Computed values

We ran HISS on rhombohedral Cd₂Mg₃S₂Te₃ (No. 160) ((0001) in-plane biaxial strain of +1%) and found that its calculated smallest direct gap is 1.872 eV, its energy relative to the unstrained cell is 1.504 meV/atom and its mean in-plane stress, positive in tension is 0.803 GPa.
We ran HSE06 on tetragonal CaHf₂N₄Sr (No. 99) (+1.6% biaxial strain parallel to (001), zero out-of-plane strain) and found that its calculated smallest direct gap is 2.635 eV.